Calculated properties

hydroxylated bixbyite In2O3(111) surface with 3.4 bridging OH groups per nm², F atom (bonded to In of the surface; accepting 2 H bonds from O) of reacted HF (split into F (on In) and H (on O)), adsorbate coverage of 0.56 per nm² by r²SCAN+rVV10 (remark: other products may be lower) => r(F_ads–In_surf) 2.06 Å, smallest hydrogen–acceptor separation in hydrogen bonds donated to this atom by oxygen 1.85 Å, perpendicular height above the outermost heavy atom of the adsorbate-free substrate 0.4 Å